Computed values

Within r2SCAN+rVV10, K$_{3}$Bi$_{2}$ScS$_{6}$ (space group C2/m, monoclinic) is found to have a conduction-band effective mass of 0.62 m_e.